Computed values

Crystal & Space group & Case & Method & Remark & Result \\
\hline
ZnSe & No. 225 & - & PBE & doubtful & density of states N(E) averaged over approximately E_F ± 0.2 eV 0.281 states/eV per atom \\
TaNbO5 & No. 11 & +2.4% biaxial strain in the (001) plane & PBEsol & - & computed VBM–CBM gap 1.6 eV \\
SnSi2O6 & C2 & - & PBEsol & - & ΔH_f -2.4 eV per atom \\
Cs4SnPI3 & No. 187 & +0.5% uniaxial strain along [0001] & SevenNet-l3i5+D3(BJ) (machine-learned potential) & - & average volume per atom 54 Å³/atom \\
ScAlN2 & P4/mmm & at 6 GPa & PBE & without LO-TO splitting & top zone-centre optical mode 641 cm-1 \\
TaW3Mo3 & No. 8 & +1% biaxial strain in the (001) plane & EAM (force field) & - & strain energy 4.726 meV atom⁻¹; average in-plane stress (tensile positive) 4.670 GPa \\
NbSSe & - & atomically thin sheet, -0.75% biaxial strain in its plane & PET-OMAD-S (machine-learned potential) & - & minimum optical phonon frequency ω_min at the Γ point (imaginary modes negative) 157.9 cm-1 \\
B2NP & R3m & - & PBEsol & without LO-TO splitting & top zone-centre optical mode 991 cm-1 \\
brownmillerite Sr2In2O5 & No. 46 & - & PBEsol & - & m_e* 0.30 m_0 \\
In3As2Sb & No. 156 & - & PET-OMat-S (machine-learned potential) & - & G_Hill 19.90 GPa; polycrystalline Young's modulus (Hill) 51.58 GPa; stiffness matrix element C11 70.93 GPa; stiffness matrix element C12 28.16 GPa; stiffness matrix element C13 24.69 GPa; stiffness matrix element C33 82.34 GPa \\
VSSe & No. 187 & on the lattice of NbSSe & PBE & - & density of states N(E) averaged over approximately E_F ± 0.2 eV 0.444 states/eV per atom; spin polarisation in the vicinity of the Fermi level -57.00 %; largest on-site spin moment 1.218 μ_B \\
CPH6F & - & atomically thin sheet & HSE06@PBE & doubtful & E_vac − E_VBM 8.0 eV \\
Ag8Cu7Al & No. 156 & -0.75% uniaxial strain along [11-20] & EAM (force field) & - & average volume per atom 15 Å³/atom \\
Nb2CN & R-3m & -0.75% biaxial strain in the (0001) plane & SevenNet-l3i5 (machine-learned potential) & - & strain energy 1.450 meV atom⁻¹; average in-plane stress (tensile positive) -2.732 GPa \\
MgZnTe2 & No. 156 & +2.4% biaxial strain in the (0001) plane & PBEsol & - & unit cell dimension a 4.500 Å; c-axis lattice parameter 21.54 Å; D_calc 4.548 g/cm³; avg. NN distance r_NN 2.698 Å; shortest center-to-vertex distance in the Mg coordination polyhedron 2.767 Å; longest center-to-vertex distance in the Mg coordination polyhedron 2.799 Å \\
Ba2SrTi3O9 & No. 6 & +1.6% biaxial strain in the (001) plane & LDA & doubtful & direction-averaged hole mass m_h (harmonic mean) 1.232 m_0 \\